Computed values

film of TiN(100) on Mg3Sb2(0001) / r²SCAN+rVV10 / minimum distance across the interface d_min 2.15 Å / interface dipole Δ -0.103 eV
film of InTaO4(010) on trigonal SiO2(10-10) / r²SCAN+rVV10 / minimum distance across the interface d_min 1.69 Å